Calculated properties

DFT-PBEsol gives Be2CdZn2Se5 (space group I-4m2) an electron effective mass of 0.14 m0.

MS1 predicts that orthorhombic C4H5NO3 (space group P212121) has an electron effective mass of 9.13 m0.

DFT-PBEsol predicts that orthorhombic ordered Cu2CdSi0.5Ge0.5S4 (space group Amm2) (on the lattice of Cu4Zn2SiGeS8) has an electron effective mass of 0.16 m0.

DFT (LDA) predicts that C10Br8N2 (space group P21/c) (at 2 GPa) has an electron effective mass of 1.35 m0.

TPSS gives trigonal ScZrTaO6 (space group P-31c) (on the lattice of ScTiTaO6) an electron effective mass of 1.19 m0.

DFT-r2SCAN predicts that tetragonal Sr2Ca2Sb2S (space group I4/mmm) has an electron effective mass of 0.28 m0.

DFT-r2SCAN predicts that orthorhombic LaLuO3 has an electron effective mass of 2.16 m0.

DFT-PBEsol predicts that orthorhombic BaCa4Bi2O2 (space group Pmm2) (remark: doubtful: the gap is so narrow that the bands may be inverted) has an electron effective mass of 0.12 m0.

DFT-PBEsol gives α-cristobalite GeO2 (+2.4% shear strain between [100] and [001]) an electron effective mass of 0.45 m0.

GLLB-SC gives Ba2SrCaS4 (space group P2/m) (remark: doubtful) an electron effective mass of 0.47 m0.

DFT-r2SCAN gives trigonal MgMnTeO6 (space group P312) (remark: not the ground state) an electron effective mass of 1.01 m0.

revTPSS predicts that monoclinic ZrMoWO8 (space group Cm) (at 12 GPa) has an electron effective mass of 2.44 m0.

rev-vdW-DF2 predicts that orthorhombic NbOBr3 (space group Aem2) (on the lattice of VOBr3) has an electron effective mass of 5.57 m0.

HISS gives orthorhombic C4H10N2O4 (space group Pccn) (+2% biaxial strain in the (010) plane, other dimensions held) an electron effective mass of 2.52 m0.

PBEsol+D3(BJ)-ATM predicts that tetragonal LaBi2O4Cl (space group P4/mmm) (+0.5% biaxial strain in the (001) plane) has an electron effective mass of 0.26 m0.

mBEEF gives monoclinic Al4B2N4AsP (space group Cm) an electron effective mass of 0.33 m0.